{"formula": "amorphous In-Ga-Zn oxide (In:Ga:Zn = 1:1:4)", "case": "H atom (neighbours Zn at 1.70 Å (which has 3 O), In at 1.91 Å (5 O); nearest O at 2.50 and 2.69 Å) at interstitial H (charge -1; as H on metal; nearest metals Zn at 1.7 Å, In at 1.9 Å, Zn at 2.5 Å, In at 2.9 Å and Zn at 3.2 Å)", "xc": "HSE06 on r2SCAN geometries", "remark": "such values missed their lab check, which had only other elements; a learned potential made the glass; usually not the lowest form at this charge", "C_Q(²H) [MHz]": 0.075, "EFG tensor asymmetry": 0.06}
{"formula": "amorphous InGaZnO4", "case": "O atom (bonded to 2 In, 1 Ga and 1 Zn; 3.93 Å from the defect) at interstitial H (charge -1; as a hydroxyl; nearest metals Ga at 2.4 Å, Ga at 2.5 Å, Zn at 2.8 Å, Ga at 2.9 Å and Ga at 3.1 Å)", "xc": "r2SCAN meta-GGA", "remark": "such values missed their lab check; a learned potential made the glass; metals trap two of the electrons, and in HSE06 such forms are almost never as stable as charge +1", "oxygen-17 quadrupolar coupling C_Q [MHz]": -1.91, "EFG tensor asymmetry": 0.83}
{"formula": "the Σ11 (113)[1-10] symmetric tilt grain boundary in rock-salt HfN", "xc": "RPBE", "remark": "not checked against measurements", "ideal work of separation [J m⁻²]": 2.28}
{"formula": "α-quartz SiO2", "sg": "P3221", "case": "C on Si's site next to interstitial K, charge +1, C1 symmetry, local vibrational mode: the 2nd highest of 4, in a phonon gap", "xc": "r2SCAN meta-GGA", "remark": "may depend on the cell's size and k-points", "fraction of the mode's kinetic energy localized on the defect's C atom": 0.55, "kinetic energy distribution (KED) fraction for one oxygen atom in the vicinity of the defect": 0.07, "kinetic energy distribution (KED) fraction for the more strongly contributing of 2 O atoms located 1.43 Å from the defect C": 0.06, "proportion of the vibrational mode's kinetic energy carried by an O neighbour 1.43 Å away from the C of the defect (lesser share of 2 such neighbours)": 0.04, "kinetic energy distribution (KED) fraction for the more strongly contributing of 2 O atoms located 1.36 Å from the defect C": 0.04, "kinetic energy distribution (KED) fraction for one silicon atom in the vicinity of the defect": 0.02}
{"formula": "amorphous In-Ga-Zn oxide (In:Ga:Zn = 2:1:1)", "case": "In atom (bonded to 5 O; 2.95 Å from the defect) at interstitial H (charge -1; as a hydroxyl; nearest metals Zn at 2.1 Å, Zn at 2.3 Å, Ga at 2.3 Å, In at 2.7 Å and In at 3.0 Å)", "xc": "LAK on r2SCAN geometries", "remark": "such values missed their lab check, which had only other elements; a learned potential made the glass; it may ionize in a larger cell; metals trap two of the electrons, and in HSE06 such forms are almost never as stable as charge +1", "¹¹⁵In quadrupolar coupling constant C_Q [MHz]": 189}
{"formula": "vapor-phase SiH4 addition to MoO2Br2 producing MoH(O)(SiH3O)Br2", "xc": "PW6B95-D3(BJ)//ωB97X-D3(BJ)", "remark": "not checked against measurements", "298 K activation enthalpy for the singlet channel measured from the separated-reactant asymptote [kJ mol⁻¹]": 77.1}
{"formula": "gaseous SiH3(OAc)", "case": "name: (acetato)silane", "xc": "CCSD(T)//ωB97X-D3(BJ)", "remark": "not checked against measurements; the ion is at best metastable", "adiabatic electron affinity EA_ad [eV]": -0.55, "first VDE of the corresponding monoanion [eV]": 1.34}
{"formula": "gas-phase dissociation IrCp(OH2)⁺ → Ir(OH2)⁺ + Cp", "xc": "ωB97M-V//ωB97X-D3(BJ)", "remark": "not checked against measurements; includes a large, rough spin-orbit shift", "energy change on dissociation at 0 K [eV]": 4.83}
{"formula": "C–Mo pair (neutral atoms, isolated)", "case": "lowest-lying state found, taken as positive with the positive pole at Mo", "xc": "scalar-relativistic r2SCAN", "dipole moment μ at an interatomic distance of 1.5 Å [D]": 4.97}
{"formula": "Al(CH3)F* dissociation to AlF* + CH3* on RuAl(100)-Al", "xc": "optB88-vdW//rev-vdW-DF2", "remark": "the same calculation in rev-vdW-DF2 missed its lab check", "activation barrier relative to the adsorbed reactant [eV]": 0.54}
{"formula": "tetragonal ZrO2:Ce (P42/nmc, Ce at 6.25% of cations)", "case": "-2% biaxial strain relative to the polar phase's (001) plane, lowest-energy orientation for this phase, one Zr30Ce2O64 SQS cell", "xc": "r2SCAN meta-GGA", "remark": "the same calculation in r2SCAN+rVV10 missed its lab check", "energy relative to the polar orthorhombic Pca2_1 film [meV per formula unit]": 11.7}
{"formula": "reaction CH2NH2* → CH2NH* + H* on Ru/Si-terminated CsCl-type RuSi(110)", "xc": "harmonic transition-state theory on optB88-vdW//rev-vdW-DF2", "remark": "the same calculation in rev-vdW-DF2 missed its lab check on barriers", "log10 k_f(200 °C) in s⁻¹": 1.8, "log10 k_f(300 °C) in s⁻¹": 3.7, "log10 k_f(400 °C) in s⁻¹": 5.1, "log10 of the reverse rate constant in s⁻¹ at 300 °C, per site at unit coverages": 5.2}
{"formula": "gas-phase reaction InH3(py) → InH3 + pyridine", "case": "py: pyridine", "xc": "ωB97M(2)//PBE0-D3(BJ)", "remark": "this method missed its lab check", "bond dissociation enthalpy (BDE) at 298 K [kJ mol⁻¹]": 84.3}
{"formula": "the gas-phase reaction TiCl4(PMe3) → TiCl4 + PMe3", "xc": "CCSD(T)//PBE0-D3(BJ)", "remark": "not checked against measurements", "bond dissociation enthalpy (BDE) at 298 K [kJ mol⁻¹]": 80.0}
{"formula": "amorphous Si3N4 with 4.3 NH2 and 4.3 NH per nm²", "case": "inhibitor layer of 1,2-ethanedithiol (bound by ethanedithiol + NH2* → C2H5S2* + NH3), 1.16 nm² cell", "xc": "ωB97M-V//r2SCAN+rVV10", "remark": "r2SCAN+rVV10 missed its lab check on layers' densities and losses; one patch of a glass that a learned potential made; the slab has a lower form; this layer may not form", "coverage at saturation, defined by site exhaustion or by further molecules gaining over 0.6 eV less than the first [molecules per nm²]": 3.4}
{"formula": "H_i in a-Ga2O3", "case": "average over sites", "xc": "HSE06 hybrid DFT", "remark": "a learned potential made the glass; not checked against measurements; some of its traps are shallow in r2SCAN, and may ionise in a larger cell", "energy of a hydroxyl with two nearby trapped electrons relative to the hydride in charge state -1 [eV]": -0.16}
{"formula": "an extra Al atom in amorphous Si4O5N2", "case": "charge +2, mean over cells' lowest sites", "xc": "r2SCAN meta-GGA", "remark": "a learned potential made the glass; charge or spin leaves the guest in some cells", "Bader effective charge of Al, positive for electron loss [e]": 1.72, "total magnetic moment [μ_B]": 1}
{"formula": "MoO(OH)Cl2* dissociation to MoOCl2* + OH* on Mo3Si(110)-Si", "xc": "rev-vdW-DF2", "remark": "this method puts whole depositions too far uphill", "reaction energy with each species adsorbed separately [eV]": 0.00}
{"formula": "intermediate of the gas-phase oxidative addition Ru(C2H5)Cp(CO) + H2 → RuH2(C2H5)Cp(CO)", "case": "singlet, both breaking and forming bonds present", "xc": "r2SCAN-D4//ωB97X-D3(BJ)", "remark": "not checked against measurements", "H(298 K) − ΣH(free reactants, 298 K) [kJ mol⁻¹]": -41.1}
{"formula": "gaseous H2NO", "case": "name: aminoxyl radical", "xc": "binary-encounter-Bethe (BEB) theory on Hartree-Fock orbitals with an ωB97M-V threshold", "remark": "not checked against measurements", "maximum total EI cross section [Å²]": 3.92, "peak position of the electron-impact ionization cross section [eV]": 92}
{"formula": "bare (0001) face of cobalt", "case": "MoCl5 adsorbed on a full inhibitor layer of 3-hexyne (bound by hexyne → C6H9* + ½ H2; 3.4 per nm²), less one molecule per cell,, 1.47 nm² periodic slab model", "xc": "rev-vdW-DF2//r2SCAN+rVV10", "remark": "not checked against measurements", "adsorption energy for molecular (undissociated) adsorption, negative if favourable [eV]": -2.36}
{"formula": "H diffusion toward the bulk at the tetragonal WSi2(112) surface with Si termination", "case": "H coverage 1.2 atoms/nm², from the most stable surface site to the most stable subsurface site up to 2.15 Å deep, tunneling neglected", "xc": "rev-vdW-DF2 + harmonic transition-state theory", "remark": "not checked against measurements", "log₁₀ rate constant (s⁻¹) at 200 °C": -5.6, "log₁₀ rate constant (s⁻¹) at 300 °C": -2.3, "log₁₀ rate constant (s⁻¹) at 400 °C": 0.0}
{"formula": "amorphous multicomponent oxide with In, Ga and Zn cations in a mole ratio of 2:2:1", "case": "O atom (bonded to 2 In and 1 Ga; 3.41 Å from the defect) at interstitial H (charge -1; as a hydroxyl; nearest metals In at 2.6 Å, In at 2.8 Å, In at 2.9 Å, Ga at 3.0 Å and In at 3.1 Å)", "xc": "r2SCAN meta-GGA", "remark": "such values missed their lab check; a learned potential made the glass; the structure isn't a minimum in HSE06; metals trap two of the electrons, and in HSE06 such forms are almost never as stable as charge +1; includes a lasting rearrangement of the glass", "oxygen-17 quadrupolar coupling C_Q [MHz]": 5.37, "EFG tensor asymmetry": 0.52}
{"formula": "one N atom replacing one O atom in amorphous In-Ga-Zn oxide (In:Ga:Zn atomic ratio 3:2:1)", "case": "charge +1, as N bonded to an O, with O bonded to Zn at 2.14 Å, In at 2.31 Å, In at 2.55 Å, and N bonded to Ga at 1.96 Å, In at 2.11 Å, In at 2.18 Å", "xc": "r2SCAN meta-GGA", "remark": "a learned potential made the glass", "r(O–N) [Å]": 1.522, "highest local vibrational mode frequency of the defect (harmonic, frozen host) [cm^-1]": 812, "Bader charge of that O [e]": -0.88, "Bader charge of that N [e]": -0.95}
{"formula": "a-In-Ga-O (cation ratio In:Ga = 1:1)", "case": "O atom (neighbours Ga at 1.84 Å (which has 4 O), In at 2.12 Å (5 O), In at 2.20 Å (5 O); 2.53 Å from the defect) at an O vacancy (charge +1; the missing O was bonded to 2 In and 1 Ga; nearest metals In at 1.9 Å, In at 2.0 Å, Ga at 2.3 Å, Ga at 3.6 Å and Ga at 3.6 Å)", "xc": "HSE06 on r2SCAN geometries", "remark": "not checked against measurements; a learned potential made the glass; this form is never the stable one in HSE06", "one-third of the trace of the ¹⁷O hyperfine tensor [MHz]": -50.5, "¹⁷O hyperfine tensor eigenvalue closest to zero [MHz]": -42.4, "oxygen-17 principal hyperfine parameter A of intermediate magnitude [MHz]": -42.8, "principal ¹⁷O hyperfine coupling constant of largest magnitude [MHz]": -66.2}
{"formula": "(001)-(2×1) surface of Ge, clean away from the reaction site", "case": "reaction C2H5* → H* + C2H4(g) (β-hydride elimination; the group's β H atom goes to a surface Ge atom that is two bonds from its site) at the two atoms of one dimer (Ge-C2H5 and Ge-H), 2.56 nm² simulation cell", "xc": "RPBE//r2SCAN+rVV10", "remark": "not checked against measurements", "reaction energy to the separated products [eV]": 1.35, "ΔE_rxn (adsorbed products, before desorption) [eV]": 1.31, "E_des (product) [eV]": 0.04}
{"formula": "bare monoclinic HfO2(-111) substrate", "case": "ordered monolayer of the thiol C11H22S (R-SH → RS* + H*, R = undec-10-enyl, H* on a surface anion), molecules packed at 4.58 per nm², 2 to a cell", "xc": "r2SCAN+rVV10 on rev-vdW-DF2 geometries", "remark": "not checked against measurements; protons moved, so the layer isn't quite the equation's product", "per-molecule reaction energy ΔE_r (from the uncoated surface and gaseous reactant, ΔE_r < 0 favorable) [eV]": -2.11}
{"formula": "sapphire (Al2O3)", "case": "Bi incorporated on the Al sublattice, net charge +2 e", "xc": "r2SCAN meta-GGA", "remark": "such values missed their lab check", "mean initial-state O 1s binding energy shift of 3 atoms at 2.0 Å from the defect centre, relative to the pristine crystal [eV]": 2.28, "mean initial-state O 1s binding energy shift of 3 atoms at 2.1 Å from the defect centre, relative to the pristine crystal [eV]": 1.84, "mean initial-state O 1s binding energy shift of 3 atoms at 3.2 Å from the defect centre, relative to the pristine crystal [eV]": 0.89}
{"formula": "Ta", "sg": "Im-3m", "case": "in compression along [111], other stresses relaxed", "xc": "r2SCAN meta-GGA", "remark": "past the first instability in r2SCAN", "min. phonon freq. (10% compressive strain, small-supercell q-points, excl. Γ acoustic modes, imaginary if < 0) [THz]": -0.79, "min. phonon freq. (12% compressive strain, small-supercell q-points, excl. Γ acoustic modes, imaginary if < 0) [THz]": -1.81, "min. phonon freq. (20% compressive strain, small-supercell q-points, excl. Γ acoustic modes, imaginary if < 0) [THz]": -2.55, "min. phonon freq. (30% compressive strain, small-supercell q-points, excl. Γ acoustic modes, imaginary if < 0) [THz]": -5.46}
{"formula": "amorphous hydrogenated silicon carbonitride (a-SiCN:H) containing 39 at.% hydrogen (Si36N22C28H54 model)", "case": "reaction Si-CH3 + NH3 → Si-NH2 + CH4 of one molecule with one Si-CH3 bond, single typical site: bond length 1.87 Å, Si under attack with 1 N and 3 C neighbors, departing C with 3 H and 1 Si neighbors and angles to the bond of 105°, 113° and 116°", "xc": "PBE0-D3(BJ) on r2SCAN+rVV10 geometries", "remark": "the glass is a bond-switching model", "calculated gamma-point energy gap of the simulation cell before exposure to the molecule [eV]": 5.46, "calculated Γ-point electronic gap of the cell in the initial state (molecule in place, not yet reacted) [eV]": 5.08, "calculated zone-centre energy gap of the cell at the reaction's saddle point [eV]": 4.30, "calculated supercell band gap at Γ in the product state [eV]": 5.46}
{"formula": "amorphous hydrogenated silicon carbonitride (a-SiCN:H) containing 21 at.% hydrogen (Si46N32C26H28 model)", "case": "reaction Si-H + NH3 → Si-NH2 + H2 of one molecule with one Si-H bond, at one 1.47 Å bond picked as typical, with the attacked Si bonded to 1 H, 2 N and 1 C, and the leaving H to 1 Si, with the molecule beside it, before it reacts", "xc": "r2SCAN+rVV10", "remark": "the glass is a bond-switching model", "distance between the attacked Si and the leaving H [Å]": 1.45, "Si···N separation of the attacked centre and the guest molecule's N [Å]": 3.20, "distance between the attacking molecule's nitrogen and the transferring hydrogen [Å]": 1.01, "separation between the leaving and transferred hydrogen atoms [Å]": 1.66}
{"formula": "the gas-phase dissociation RuMeF3⁺ (rearranged) → RuMeF2 + F⁺", "xc": "ωB97M-V//ωB97X-D3(BJ)", "remark": "not checked against measurements; a ground state's spin is unsure; spin-contaminated; lacks the spin-orbit correction", "energy change on dissociation at 0 K [eV]": 10.95}